Compound & Case & Functional & Remark & Solute binding energy relative to a substitutional site in bulk TiSi2, negative if bound [eV] \\
\hline
substitutional Zn on Ti sites at the (011) twin boundary of C54-TiSi2 & substituting on the most open Ti site, one solute atom per 1.13 nm², with a the shortest axis and c the longest & r²SCAN & not checked against measurements & -0.64 \\